Simulation summary

Within r²SCAN, Y2CoSe (space group Cmcm) is found to have an average Bader charge of Y of 1.57 e, an average Bader charge of Co of -1.50 e and an average Bader charge of Se of -1.65 e.

Within r2SCAN+rVV10, La₄P₂Te (space group R3̄m) is found to have a volume magnetization μ0M of 0.12 T and a spin polarization P at the Fermi energy of -18 %.